When SrO (Fm-3m) is measured, the smallest direct gap is 5.79 eV (NaCl type, single crystal, 2 K, direct gap at X point). We ran DD-r2SCANH on rock salt strontium monoxide [Fm-3m] and found that its calculated smallest direct gap is 5.997 eV.
When CBr2Se4 [Pna21] (at 1.5 GPa) is calculated with r2SCAN+rVV10, the calculated smallest direct gap is 1.529 eV.
We ran HSE on Mg₃InN₃ [P6₃/mmc] and found that its calculated smallest direct gap is 1.019 eV and its hole mass (harmonic mean over directions) is 0.874 m_e.
We ran GGA-PBEsol on calcium squarate (CaC₄O₄) [I4₁/amd] (-0.8% strain applied along the [100] axis) and found that its calculated smallest direct gap is 3.747 eV.